DFT results

Within hybrid DFT (HSE06), a vacancy of N next to interstitial H in h-BN [P63/mmc] (at the measured lattice, charge +1, spin 1/2, about Cs symmetry, nucleus: B with 2 N at 1.39 to 1.40 Å, with the most spin, mean of 2 alike) (remark: this charge is never the stable one) is found to have a nuclear quadrupole coupling constant of ¹¹B of -4.17 MHz, an asymmetry parameter of the electric-field-gradient (EFG) tensor of 0.35, a Voronoi atomic spin population ρ of 0.309 electrons, an integrated s spin density inside the atomic PAW sphere of 0.034 electrons and an integrated p spin density inside the atomic PAW sphere of 0.130 electrons.